First-principles data

Crystal; System; Theory; Result
the second transition state in the aqueous cleavage of the Si-Ge bond of Si(GeH3)(OH)2-GeH3 (a cluster model of SiGe) by OH⁻; "3 further explicit waters, etchant at 1 mol/L, associative path; at this point: Si-Ge breaks"; B3LYP-D4/C-PCM; "Si-Ge distance (bond to the leaving group) 2.901 Å; magnitude of the imaginary frequency 58 cm-1"
first transition state in the aqueous oxidation of the Si-Ge bond of Si(SiH3)2(OH)-GeH3 (a cluster model of SiGe) by peracetic acid; "3 further explicit waters, etchant at 1 mol/L, multistep oxidation; at this point: Si-O forms and 2 H transfers"; B3LYP-D4/C-PCM; "Si-Ge distance (bond to the leaving group) 2.467 Å; magnitude of the imaginary frequency 77 cm-1; Si-O distance (forming bond) 2.188 Å; angle between the forming bond and the bond to the leaving group 174 degrees"
first transition state for hydrolysis of the Si-Ge bond of the SiGe cluster model SiH3-GeH3 in aqueous solution; "3 further explicit waters, in pure water, direct path with no adduct; at this point: Si-O forms, Si-Ge breaks and 2 H transfers"; B3LYP-D4/C-PCM; "Si-Ge distance (bond to the leaving group) 2.828 Å; magnitude of the imaginary frequency 390 cm-1; Si-O distance (forming bond) 1.772 Å; angle between the forming bond and the bond to the leaving group 172 degrees"
the second transition state in the aqueous oxidation of the Si-Ge bond of Si(GeH3)3-GeH3 (a cluster model of SiGe) by HO2⁻; "3 further explicit waters, etchant at 1 mol/L, multistep oxidation; at this point: Ge-O forms, Si-Ge breaks and O-O breaks"; B3LYP-D4/C-PCM; "Si-Ge distance (bond to the leaving group) 2.524 Å; magnitude of the imaginary frequency 517 cm-1"